Crystal & Space group & System & Functional & Remark & Softest optical mode frequency at q = 0 (negative if unstable) [1/cm] \\
\hline
3R-moly disulfide & R3m, No. 160 & at 1.5 GPa & GFN1-xTB (tight binding) & doubtful: it relaxed to a cell whose proportions differ from the given one's by over 8% & 243.5 \\
PdGeAs & F-43m & - & r²SCAN & - & 116.3 \\